Within TASK on r²SCAN geometries, heavily tin-doped β-Ga<sub>2</sub>O<sub>3</sub> (C2/m) with dopants occupying 4.17% of the gallium sites (1.6×10²¹ atoms/cm³) (uncharged dopants in a regular array, each next to 6 oxygen atoms, r2SCAN lattice as before doping, mirror-only site symmetry, SOC ignored) (remark: not checked against measurements) is found to have a Fermi energy measured from the bottom of the conduction band in the dopant-free host with as many added electrons and a uniform neutralizing background of 1.288 eV.
ZnO in the P63mc structure containing 8.8×10²⁰ gallium impurities per cubic centimeter on 2.08% of the zinc lattice positions (neutral dopants in a periodic supercell, undoped r2SCAN lattice parameters, without SOC) was studied in TASK on r²SCAN geometries (remark: not checked against measurements), where its Fermi level relative to the conduction band minimum equals 0.982 eV.